Computed values

HZO (HfZrO4) in Pc, substitutional Au on the Hf site, polar orthorhombic phase, Hf and Zr in alternate (001) planes, charge -2, spin 1/2, about C1 symmetry, nucleus: Zr with 7 O at 2.05 to 2.23 Å, 3.44 Å from the atom with the most spin | DFT-HSE06 (remark: hardly checked against measurements for such a metal; the isotropic part is numerically unsure by about 3 MHz; the isotropic part lacks core polarization) | ⁹¹Zr principal hyperfine coupling constant of smallest magnitude 2.29 MHz | ⁹¹Zr hyperfine interaction tensor eigenvalue of second-largest magnitude 2.84 MHz | largest-magnitude principal value of the ⁹¹Zr hyperfine tensor 3.30 MHz
monoclinic ZrO2 in P21/c, Ta on Zr's site next to Y on Zr's site, charge -1, spin 1/2, about C1 symmetry, nucleus: Zr with 7 O at 2.01 to 2.31 Å, 3.93 Å from the atom with the most spin | DFT-HSE06 (remark: hardly checked against measurements for such a metal; the isotropic part is numerically unsure by about 3 MHz; the isotropic part lacks core polarization) | ⁹¹Zr principal hyperfine coupling constant of smallest magnitude 2.23 MHz | ⁹¹Zr hyperfine interaction tensor eigenvalue of second-largest magnitude 3.59 MHz | largest-magnitude principal value of the ⁹¹Zr hyperfine tensor 5.65 MHz